K<sub>4</sub>H<sub>2</sub>ClBr (P2/m), under biaxial strain of +1.5% in the (001) plane; LDA; calculated bandgap energy: 3.2 eV
SrCa3Ge4 (Cm), +2% uniaxial strain along [100], other dimensions held; PET-OMAD-S (machine-learned potential); softest optical mode frequency at q = 0 (negative if unstable): 78.87 cm⁻¹
ordered In<sub>2</sub>STe<sub>1.5</sub>Se<sub>0.5</sub> (P1), under biaxial strain of +2% in the (010) plane; HSE06; softest optical mode frequency at q = 0 (negative if unstable): 35.18 cm⁻¹
ordered Ge<sub>0.5</sub>Si<sub>2.5</sub>C (Amm2), in the SnSi<sub>5</sub>C<sub>2</sub> lattice; r2SCAN; softest optical mode frequency at q = 0 (negative if unstable): 80.59 cm⁻¹
ZnCrO3 (R-3); r2SCAN; formation energy: -1.9 eV atom⁻¹
La<sub>3</sub>ZnSn<sub>2</sub> (P4/mmm); PBEsol (remark: without LO-TO splitting); maximum zone-center phonon frequency (no LO-TO splitting): 141 cm⁻¹
Ag2O3 (Fdd2), -2% biaxial strain in the (100) plane; PBEsol; softest optical mode frequency at q = 0 (negative if unstable): 104.9 cm⁻¹
SrCuGe<sub>3</sub> (I4mm); rSCAN; formation energy: -0.3 eV atom⁻¹
Sc<sub>3</sub>CoIn<sub>2</sub> (P4/mmm), under biaxial strain of -1.2% in the (110) plane; BEEF-vdW; total magnetic moment per atom: 0.1 μ_B/atom
ordered TiAuIn<sub>1.5</sub>Ga<sub>0.5</sub> (Fmmm); r2SCAN+SOC; atomic volume: 18 Å³ per atom
AlVO<sub>4</sub> (F-43m); PBEsol; Hill-averaged shear modulus G<sub>H</sub>: 22.99 GPa; aggregate Young's modulus Y (VRH): 64.02 GPa; elastic stiffness coefficient c<sub>11</sub>: 118.2 GPa; elastic stiffness coefficient c<sub>12</sub>: 89.71 GPa; elastic stiffness coefficient c<sub>44</sub>: 31.71 GPa
AlSn<sub>3</sub>C<sub>3</sub>N (Pm); SevenNet-0 (machine-learned potential); softest optical mode frequency at q = 0 (negative if unstable): 95.58 cm⁻¹